{"compound": "IrTe2", "space_group": "P-3m1", "method": "rev-vdW-DF2", "remark": "doubtful", "density of electronic states g(E) within roughly 0.4 eV on either side of the Fermi level [states/eV per atom]": 0.539}
{"compound": "Sc4S3Se3", "system": "neutral Se-on-S antisite (6-fold site) in a sheet, 20-atom cell", "method": "PBE", "thickness between the outermost atoms [Å]": 6.362, "average outward breathing displacement of the defect's nearest neighbours [Å]": 0.046, "maximum change in position of a host atom [Å]": 0.067}
{"compound": "BiSbSeTe2", "system": "I_{Te} center (site 2 of 4) in a sheet, 1-in-8 replacement", "method": "PBEsol", "remark": "doubtful", "total spin moment per cell [μ_B]": 0.243, "highest spin magnetic moment among all atomic sites [μ_B]": 0.018}
{"compound": "In3PAs2", "space_group": "Imm2", "system": "neutral In vacancy (next to 3 As and 1 P), 30-atom cell, from the pure elements", "method": "MACE-MPA-0 (machine-learned potential)", "energy of formation [eV]": 2.3}
{"compound": "In2MnO4", "space_group": "I41/amd", "system": "N_{O} center, 1-in-16 replacement", "method": "r²SCAN", "length of lattice vector a [Å]": 6.371, "c-axis lattice parameter [Å]": 9.006, "average of the 4 shortest interatomic distances from the doping site [Å]": 2.123, "relative change in mean atomic volume [%]": -0.755}
{"compound": "In3Mg", "space_group": "Pm-3m", "system": "(111) surface, slab thickness = 10.7 Å", "method": "PBEsol+D3(BJ)", "theoretical VBM–CBM gap [eV]": 0.0}
{"compound": "TiCoGe2Si2", "space_group": "R3m", "system": "neutral Co-on-Ti antisite, 24-atom cell", "method": "PBE", "density of electronic states g(E) within roughly 0.4 eV on either side of the Fermi level [states/eV per atom]": 0.476}
{"compound": "fluorite-type SrCl2", "system": "Se_{Cl} center, doped with 6.25% selenium", "method": "r²SCAN", "length of lattice vector a [Å]": 7.026, "average of the 4 shortest interatomic distances from the doping site [Å]": 3.102, "relative change in mean atomic volume [%]": 1.382}
{"compound": "rock-salt BaS", "space_group": "Fm-3m", "system": "Ba_{i}[0] center, calculated in a cell of 32 atoms", "method": "PBEsol", "remark": "doubtful: the moment doesn't fit the electron count, so bands are partly filled on this k-mesh", "total spin moment per cell [μ_B]": 0.750, "highest spin magnetic moment among all atomic sites [μ_B]": 0.035}
{"compound": "Si2GeC", "space_group": "P63mc", "system": "As_{C} center, 1-in-8 replacement", "method": "LDA", "remark": "doubtful: it includes the strain energy of another functional's geometry", "ΔE_sub [eV]": -0.3}
{"compound": "SbGaSe2Te", "space_group": "R3m", "method": "PBE+D3(BJ)", "density of electronic states g(E) within roughly 0.2 eV on either side of the Fermi level [states/eV per atom]": 0.163}
{"compound": "Ba3ZrTi2O9", "space_group": "Cmm2", "system": "neutral O vacancy (next to 1 Ti and 1 Zr), 30-atom cell, from the pure elements", "method": "PBEsol", "energy of formation [eV]": 6.0}
{"compound": "Ga4TeSeS2", "system": "free-standing 2D crystal", "method": "LDA", "remark": "doubtful: it includes the strain energy of another functional's geometry", "ΔH_f [eV/atom]": -0.5}
{"compound": "SnGeSSe", "space_group": "P21/m", "method": "rev-vdW-DF2", "length of lattice vector a [Å]": 4.303, "lattice constant b [Å]": 3.981, "c-axis lattice parameter [Å]": 11.30, "ρ_calc [g cm⁻³]": 5.190, "average nearest-neighbor distance [Å]": 2.561, "cell angle beta (conventional cell) [degrees]": 91.21}
{"compound": "Ni2Pt", "space_group": "P2/m", "method": "PBEsol", "length of lattice vector a [Å]": 4.398, "lattice constant b [Å]": 2.635, "c-axis lattice parameter [Å]": 6.274, "ρ_calc [g cm⁻³]": 14.28, "average nearest-neighbor distance [Å]": 2.518, "cell angle beta (conventional cell) [degrees]": 92.09}
{"compound": "AlZnPt6", "space_group": "P4/mmm", "system": "Ga_{Al} center, 1-in-4 replacement", "method": "PBEsol", "length of lattice vector a [Å]": 3.880, "c-axis lattice parameter [Å]": 7.735, "average of the 12 shortest interatomic distances from the doping site [Å]": 2.743, "relative change in mean atomic volume [%]": 0.195}